Q: What does PBEsol give for monoclinic Ga6InP3NSb3 [#8]?
A: The computed band gap is 0.00 eV.

Q: What does BLYP give for a (001) surface slab of Al2Cu3Au2 (about 13 Å thick (on the ordered crystal's own axes), with In for the outermost Al)?
A: The computed band gap is 0.00 eV.

Task: estimate the PBEsol+DMFT result for TiNbWAl [F-43m].
Answer: computed band gap 0.00 eV

Task: estimate the HISS+SOC result for monoclinic SnPb3Se4 [#12] (remark: doubtful: the gap is so narrow that the bands may be crossed or inverted).
Answer: computed band gap 0.13 eV

Task: estimate the BEEF-vdW result for rhombohedral ordered Mg0.2Cd0.8S0.4Te0.6 [#160].
Answer: computed band gap 0.22 eV

Q: What does HSE06 give for monoclinic ZrHfLaKO6 [#8]?
A: The computed band gap is 5.26 eV.

Q: What does r²SCAN+D4 give for the (11-20) surface of Cu2Al3 [P-3m1] (6.1 Å film)?
A: The computed band gap is 0.00 eV.

Task: estimate the HSE06 result for the (001) surface plane of monoclinic FeY2C2 [#12] (11.3 Å film).
Answer: computed band gap 0.00 eV

Task: estimate the PBEsol result for a (11-20) surface slab of Fe2LaSi (about 8 Å thick (on the ordered crystal's own axes)).
Answer: computed band gap 0.00 eV

Q: What does HSE06 give for the (11-20) surface plane of trigonal SnCuPdCo [#156] (5.8 Å film)?
A: The computed band gap is 0.00 eV.

Q: What does HSE06 give for the (101) surface plane of tetragonal Ga3PdIr2 [#123] (5.6 Å film)?
A: The computed band gap is 0.00 eV.

Q: What does r²SCAN give for monoclinic Sn3TaTe4S2Se2 [#6]?
A: The computed band gap is 0.00 eV.

Q: What does r²SCAN give for the (11-20) surface of SrMg2As2 [P-3m1] (8.8 Å film)?
A: The computed band gap is 1.70 eV.

Task: estimate the MS-B86bl result for the (010) surface plane of orthorhombic Ag3SF2 [#71] (4.9 Å film).
Answer: computed band gap 0.00 eV

Q: What does SG4 give for a (100) surface slab of Pd4SrSi4 (about 8 Å thick (on the ordered crystal's own axes), with Ni for the outermost Pd)?
A: The computed band gap is 0.00 eV.

Task: estimate the HSEsol result for a (0001) surface slab of Sn4Cu2Au (about 9 Å thick (on the ordered crystal's own axes)).
Answer: computed band gap 0.00 eV

Task: estimate the HSE12 result for the (110) surface plane of monoclinic ordered FrBr0.4I0.6 [#12] (10.1 Å film).
Answer: computed band gap 4.53 eV

Q: What does HSE06 give for the (110) surface plane of cubic TaO [#221] (12.8 Å film)?
A: The computed band gap is 0.00 eV.

Task: estimate the optB86b-vdW result for SrRh5P2 [Immm].
Answer: computed band gap 0.00 eV

Task: estimate the HSEsol result for VPd2NiGe2 [P21/m].
Answer: computed band gap 0.00 eV

Q: What does HSE06 give for the (001) surface plane of tetragonal Co8W [#139] (7.0 Å film)?
A: The computed band gap is 0.00 eV.

Task: estimate the LDA result for the (11-20) surface plane of rhombohedral Sn4NiPd2 [#166] (10.5 Å film).
Answer: computed band gap 0.00 eV

Task: estimate the WC result for a (111) surface slab of RhSr2 (about 8 Å thick).
Answer: computed band gap 0.00 eV

Task: estimate the r²SCAN result for the (101) surface plane of tetragonal V4SiSb2 [#140] (8.4 Å film).
Answer: computed band gap 0.00 eV

Task: estimate the HSE06 result for the (110) surface plane of tetragonal Au5Y4La [#123] (7.5 Å film).
Answer: computed band gap 0.00 eV

Task: estimate the MN15 result for CdHg4S2Se3 [I-4m2].
Answer: computed band gap 1.08 eV

Q: What does HSE06 give for the (100) surface plane of tetragonal Pd7LaAs2 [#139] (8.3 Å film)?
A: The computed band gap is 0.00 eV.

Q: What does HSE06+D3 give for rhombohedral Bi2S2Te [#160]?
A: The computed band gap is 1.25 eV.

Q: What does HISS+SOC give for the (100) surface plane of tetragonal BiZnSrSb [#139] (6.7 Å film)?
A: The computed band gap is 0.00 eV.

Q: What does HISS give for tetragonal MgPd2Y3 [#123]?
A: The computed band gap is 0.00 eV.

Task: estimate the HISS result for a (110) film of Mn4FePtNi4 (about 9 Å thick (on the ordered crystal's own axes), with Cr for the outermost Mn).
Answer: computed band gap 0.00 eV

Q: What does HSE06 give for the (110) surface plane of tetragonal Nb3Ti4 [#139] (4.6 Å film)?
A: The computed band gap is 0.00 eV.